First-principles data

compound & symmetry & method & d$_{NN}$(In–Br) [Å] & d$_{NN}$(Hg–Hg) [Å] & d$_{NN}$(Cs–Br) [Å] \\
\hline
monoclinic CsHgInBr$_{4}$ & C2/m & r2SCAN+rVV10 & 2.51 & 3.46 & 3.69 \\